We ran HSE06 on the (11-20) KLi₂LuSb₂ surface (P-3m1, No. 164) (9.2 Å film) and found that its theoretical band gap is 1.40 eV.
When Pb substituting for Bi in Sr3Pd4Bi2Sb2 (P-3m1) (1 in 8) is calculated with r²SCAN+rVV10, the electronic density of states near the Fermi level (within about 0.4 eV) is 0.323 states/eV per atom.